DFT results

Q: What does DFT-LDA give for HfAuMg₂ in F4̄3m?
A: The ΔH_f is -0.2 eV/atom.

Task: estimate the optB88-vdW result for TlCdInI₂Br₄ in C2.
Answer: ΔH_f -1.0 eV/atom

Q: What does MACE-MPA-0 (machine-learned potential) give for In₃AlO₆ in R3?
A: The ΔH_f is -2.0 eV/atom.

Task: estimate the DFT-LDA result for ZnAlPS in R3m (remark: doubtful: it includes the strain energy of another functional's geometry).
Answer: ΔH_f -0.8 eV/atom

Task: estimate the SevenNet-l3i5 (machine-learned potential) result for YPdZn₄ in R3m.
Answer: ΔH_f -0.5 eV/atom

Task: estimate the RPA@r2SCAN result for In₂SbS in P4/mmm.
Answer: ΔH_f -0.3 eV/atom

Task: estimate the r2SCAN+D3(BJ) result for Cs₂K₂BeAs₂ in R3̄m.
Answer: ΔH_f -0.5 eV/atom

Task: estimate the vdW-DF2 result for La₂Ru₂GeSi in P4mm (remark: doubtful: it includes the strain energy of another functional's geometry).
Answer: ΔH_f -0.6 eV/atom

Q: What does MACE-MPA-0 (machine-learned potential) give for aluminum orthotantalate in I4₁md?
A: The ΔH_f is -3.1 eV/atom.

Task: estimate the SevenNet-l3i5 (machine-learned potential) result for Zn₂Y₆Ga₃Si in I4mm.
Answer: ΔH_f -0.5 eV/atom

Q: What does GGA-PBEsol give for MgNbPt₂ in P4/mmm?
A: The ΔH_f is -0.8 eV/atom.

Q: What does PET-OMat-S (machine-learned potential) give for Ta₅As₂P₃ in P6̄m2?
A: The ΔH_f is -0.8 eV/atom.

Task: estimate the GGA-PBEsol result for Ba3CaS4 in Cmmm.
Answer: ΔH_f -2.1 eV/atom

Task: estimate the SOGGA result for NaCuHgSnSe4 in I-4.
Answer: ΔH_f -0.4 eV/atom

Task: estimate the WC result for ScSbO₄ in P2₁/c (remark: doubtful: it includes the strain energy of another functional's geometry).
Answer: ΔH_f -2.4 eV/atom

Task: estimate the SCAN result for LiInRuH₆ in P312 (remark: doubtful: it includes the strain energy of another functional's geometry).
Answer: ΔH_f -0.2 eV/atom

Q: What does LAK give for D022 niobium trialuminide (remark: doubtful: it includes the strain energy of another functional's geometry)?
A: The ΔH_f is -0.5 eV/atom.

Task: estimate the r²SCAN result for Cd₂Be₃S₃Se₂ in R3m.
Answer: ΔH_f -0.8 eV/atom

Q: What does PET-MAD-S 1.6 (machine-learned potential) give for Rb₂Cu₂SeTe in P6̄m2?
A: The ΔH_f is -0.7 eV/atom.

Q: What does r2SCAN+D3(BJ) give for AlSnSe₃ in P3̄1m?
A: The ΔH_f is -0.6 eV/atom.

Task: estimate the SevenNet-0 (machine-learned potential) result for Mn₂CSb in P6₃/mmc (remark: doubtful: it relaxed to a cell whose proportions differ from the given one's by over 8%).
Answer: ΔH_f 0.0 eV/atom

Task: estimate the HSE result for WTa2Al in P42/mmc (remark: doubtful: it includes the strain energy of another functional's geometry).
Answer: ΔH_f -0.1 eV/atom

Q: What does HSE give for Co₃Ni₂ in C2/m (remark: doubtful: the cell isn't fully relaxed)?
A: The ΔH_f is -0.1 eV/atom.

Task: estimate the GGA-PBEsol result for Cu₂HgGeS₃Se in Cm.
Answer: ΔH_f -0.3 eV/atom

Q: What does r²SCAN give for Si₅C₂Ge₃ in R3m?
A: The ΔH_f is 0.3 eV/atom.

Task: estimate the GGA-PBEsol result for BaScMg₂In₂ in P3̄m1.
Answer: ΔH_f -0.3 eV/atom

Task: estimate the rSCAN result for TiAg₂ in P6/mmm.
Answer: ΔH_f 0.1 eV/atom

Task: estimate the rVV10 result for Bi₄Sb₂Se₃ in P3̄m1.
Answer: ΔH_f -0.2 eV/atom

Q: What does r²SCAN give for monoclinic indium orthoniobate?
A: The ΔH_f is -2.5 eV/atom.

Task: estimate the r2SCAN+SOC result for Ag2LaAs2 in P-3m1.
Answer: ΔH_f -0.7 eV/atom

Q: What does rSCAN give for LaCuSb in P6₃/mmc?
A: The ΔH_f is -0.9 eV/atom.

Q: What does SevenNet-0 (machine-learned potential) give for MnFe₂S₄ in C2/m?
A: The ΔH_f is -0.5 eV/atom.